compound & space group & system & theory & remark & result \\
\hline
Cu2 Rh1 Ti1 & P4/mmm & - & WC & - & density of states within about 0.2 eV of the Fermi level 0.989 states/eV per atom; mean Fermi velocity 2.256 10⁵ m/s \\
C15 HfV2 & Fd-3m & - & HSE & - & density of states within about 0.2 eV of the Fermi level 1.892 states/eV per atom \\
Al1 Pd2 Y1 & P6$_{3}$/mmc & +1.12% shear strain between [11-20] and [1-100] & vdW-DF-cx & - & density of states within about 0.2 eV of the Fermi level 0.548 states/eV per atom; energy relative to the unstrained cell 0.273 meV/atom; shear stress 0.424 GPa \\
Ca1 In1 Mg1 & P4/nmm & - & r²SCAN & - & density of states within about 0.2 eV of the Fermi level 0.411 states/eV per atom \\
As4Te3 & R-3m & at 1.5 GPa & TASK & - & density of states within about 0.2 eV of the Fermi level 0.081 states/eV per atom \\
Ag1 B1 Ti1 & Cmcm & - & r²SCAN & - & density of states within about 0.2 eV of the Fermi level 0.398 states/eV per atom \\
Ag1 Cd3 La2 & P$\bar{6}$m2 & at 1.5 GPa & LDA & - & density of states within about 0.2 eV of the Fermi level 0.672 states/eV per atom \\
Cu3Au2Sn & C2/m & - & LDA & doubtful: it relaxed to a cell whose proportions differ from the given one's by over 8% & density of states within about 0.2 eV of the Fermi level 0.276 states/eV per atom \\
Mg2 Ru1 Zn1 & Imm2 & - & PBEsol+SOC & - & density of states within about 0.2 eV of the Fermi level 0.498 states/eV per atom; mean Fermi velocity 4.458 10⁵ m/s \\
LaZnGaAl2 & Imm2 & - & GGA-PBEsol & - & density of states within about 0.2 eV of the Fermi level 0.286 states/eV per atom; shear modulus (Hill average) 41.74 GPa; Young's modulus (Hill average) 106.0 GPa; Drude plasma energy (mean over directions) 3.403 eV; resistivity times mean free path, ρλ (mean over directions) 27.33 10⁻¹⁶ Ω m²; Poisson's ratio (Hill average) 0.270 \\
Al2N & R-3m & - & LDA (VWN) & - & density of states within about 0.2 eV of the Fermi level 0.179 states/eV per atom \\
Mg1 Ru1 Sn1 & Pmmm & - & r2SCAN+SOC & - & density of states within about 0.2 eV of the Fermi level 0.438 states/eV per atom \\
TiRh3 & Pm-3m & +3% uniaxial strain along [111] & r²SCAN & - & density of states within about 0.2 eV of the Fermi level 0.883 states/eV per atom; mean Fermi velocity 4.184 10⁵ m/s; energy relative to the unstrained cell 16.25 meV/atom; uniaxial stress, positive in tension 12.06 GPa \\
Ca1 In5 Li1 & P4/mmm & - & vdW-DF & - & density of states within about 0.2 eV of the Fermi level 0.487 states/eV per atom \\
Sc2Ru4ZnGa & P4/mmm & - & optB88-vdW & - & density of states within about 0.2 eV of the Fermi level 1.090 states/eV per atom \\
Mg4IrPdGe2 & P-6m2 & - & r2SCAN-L & - & density of states within about 0.2 eV of the Fermi level 0.174 states/eV per atom \\